MnGaSi (space group I4/mmm); r²SCAN; E$_{form}$ -0.11 eV per atom
LiTlPb$_{2}$Cl$_{6}$ (space group R3); r2SCAN+rVV10; nearest-neighbour Li–Cl distance 2.60 Å; nearest-neighbour Pb–Cl distance 2.84 Å; nearest-neighbour Tl–Cl distance 3.05 Å
C$_{2}$H$_{10}$Cr$_{2}$N$_{2}$O$_{7}$ (space group C2/c); r2SCAN+U+rVV10; theoretical lowest direct bandgap 3.07 eV
NaRaCuF6 (space group P312); r²SCAN; magnetic moment 0.00 μ_B/atom